Simulation summary

BEEF-vdW run on trigonal LaCuIn (P31m, No. 157), Ga_In defect, sublattice concentration 1/9 finished: near-Fermi-level density of states (DOS, window half-width ≈ 0.4 eV) = 0.723 states/eV per atom
HSE06 hybrid DFT run on W3P (C2), As substituting for P, 1 in 8 finished: near-Fermi-level density of states (DOS, window half-width ≈ 0.4 eV) = 0.484 states/eV per atom